Simulation summary

crystal	symmetry	case	theory	remark	result
gallium nitride (GaN)	-	F_N–H_i center, net spin 0 μB at charge +3 and 1 μB at charge +2	HSE06 hybrid DFT	one charge is never the lowest (negative U); the pair isn't bound at some charges; one vibration describes it poorly; from an extrapolated curve; such barriers missed their lab check, and real ones can be far lower	classical electron-capture energy barrier from the crossing of the configuration-coordinate curves, initial charge +3 0.02 eV; non-radiative electron-capture barrier by Marcus theory, starting from charge state +3 0.04 eV; Eb (Marcus), hole capture, q = +2 0.59 eV
Ge-O bond scission by aqueous HF2⁻ in GeF3-OSi(OH)3 (a model cluster for Ge silicate)	-	3 further explicit waters, etchant at 1 mol/L, an alternative to the lowest path found, associative path	ωB97M-V/C-PCM//B3LYP-D4	this method missed its lab check; rough, as a constrained structure stands in for a saddle	Gibbs free energy barrier at 25 °C (largest rise from the reactants or any preceding minimum) 41.7 kJ/mol
amorphous In-Ga oxide (In:Ga = 2:1)	-	O atom (bonded to 2 In and 2 Ga at 1.91 to 2.30 Å), defect-free, quenched sample 8	HSE06 on r2SCAN geometries	such values missed their lab check; a learned potential made the glass	¹⁷O quadrupole coupling constant (C_Q) 3.45 MHz
titanium aluminide (TiAl)	P4/mmm	L10 structure, in tension along [100], other stresses relaxed	RPBE	-	true axial stress σt under 1% tensile strain 1.17 GPa; true axial stress σt under 2.5% tensile strain 2.99 GPa; true axial stress σt under 5% tensile strain 5.99 GPa; true axial stress σt under 7.5% tensile strain 8.86 GPa; true axial stress σt under 10% tensile strain 11.5 GPa; true axial stress σt under 12.5% tensile strain 13.7 GPa
amorphous As2Se3	-	reaction Se-Se + HCl → Se-Cl + H-Se of one molecule with one Se-Se bond, at one 2.33 Å bond picked as typical, with the attacked Se bonded to 1 Se and 1 As, and the leaving Se to 1 Se and 1 As at an angle of 108° to the bond	r2SCAN on r2SCAN+rVV10 geometries	the same calculation in r2SCAN+rVV10 missed its lab check on reaction energies; a learned potential made the glass; includes a settling of the glass itself	ΔE_rxn (vs. free molecule + empty glass, negative = favourable) 0.52 eV
ordered Hf0.5Zr0.5O2	Pc	Fe_Hf, polar orthorhombic phase, Hf and Zr in alternate (001) planes, charge +1, spin 5/2, about C1 symmetry, nucleus: Fe with 6 O at 1.86 to 2.16 Å, part of the defect and with the most spin	HSE06 hybrid DFT	transition-metal guests' couplings missed their lab check; a lower, rearranged state exists; the orbital term is left out, and may be large	A_iso(⁵⁷Fe) -11.9 MHz; anisotropic ⁵⁷Fe hyperfine coupling constant b (A∥ = a + 2b) 2.40 MHz
monoclinic hafnium oxide	-	Nb_Hf–Sn_Hf center, charge -2, spin 1/2, about C1 symmetry, nucleus: Hf with 7 O at 2.05 to 2.23 Å, 3.39 Å from the atom with the most spin	r2SCAN on HSE06 geometries	-	integrated spin magnetization in the atom's Voronoi volume 0.007 electrons
gallium arsenide (GaAs)	F-43m	(111) cleavage, cut between atomic planes 2.46 Å apart, with Ga outermost on one side and As on the other	r2SCAN meta-GGA	-	unrelaxed separation energy at an opening displacement of 0.15 Å 0.078 J/m2; unrelaxed separation energy at an opening displacement of 0.3 Å 0.257 J/m2; unrelaxed separation energy at an opening displacement of 0.45 Å 0.488 J/m2; unrelaxed separation energy at an opening displacement of 0.6 Å 0.741 J/m2; unrelaxed separation energy at an opening displacement of 0.8 Å 1.076 J/m2; unrelaxed separation energy at an opening displacement of 1.05 Å 1.463 J/m2
vitreous Ta3N5	-	reaction Ta-N + H2S → Ta-SH + H-N of one molecule with one Ta-N bond, lowest found in a search over such bonds	rev-vdW-DF2 on r2SCAN+rVV10 geometries	the same calculation in r2SCAN+rVV10 missed its lab check on reaction energies; a learned potential made the glass; the search is unsure in glasses with a metal; the attacked bond doesn't fully break	ΔE_rxn (vs. free molecule + empty glass, negative = favourable) -0.44 eV
A-lanthanum oxide	-	Cu_La, charge +1, spin 1/2, about C1 symmetry, nucleus: O with 4 La at 2.37 to 2.45 Å, 2.92 Å from the atom with the most spin	PBEsol on HSE06 geometries	a lower, rearranged state exists	isotropic part of the ¹⁷O hyperfine tensor -2.83 MHz; A_dip(¹⁷O) (A∥ = A_iso + 2A_dip) -8.98 MHz; ¹⁷O quadrupolar coupling constant CQ -1.22 MHz; integrated spin magnetization in the atom's Voronoi volume 0.057 electrons
gallium zinc oxide (amorphous, 1 Ga per 1 Zn)	-	H atom (neighbours Zn at 1.63 Å (which has 4 O), Zn at 1.77 Å (4 O); nearest O at 2.60 and 2.61 Å) at an O vacancy with one H 2.5 Å away (charge -1; as H on metal; the missing O was bonded to 1 Ga and 2 Zn; the metals nearest to the vacant site are Ga at 1.6 Å, Zn at 1.7 Å, Zn at 2.2 Å, Ga at 2.9 Å and Ga at 3.3 Å)	r2SCAN meta-GGA	such values missed their lab check, which had only other elements; a learned potential made the glass; metals trap two of the electrons	C_Q (e²qQ/h) of ²H 0.070 MHz; quadrupole asymmetry parameter η 0.23
a-InGaZnO (In:Ga:Zn = 1:3:2)	-	H atom (neighbours In at 1.73 Å (which has 5 O), In at 2.03 Å (5 O), Ga at 2.16 Å (5 O); nearest O at 2.41 and 2.46 Å) at an O vacancy with one H 4.2 Å away (charge 0; as H on metal; the missing O was bonded to 2 In and 1 Ga; the metals nearest to the vacant site are Ga at 1.9 Å, Zn at 1.9 Å, Zn at 2.3 Å, In at 3.1 Å and Ga at 3.8 Å)	HSE06 on r2SCAN geometries	a learned potential made the glass; this form is never the stable one in HSE06	local s spin magnetization inside the PAW sphere 0.001 electrons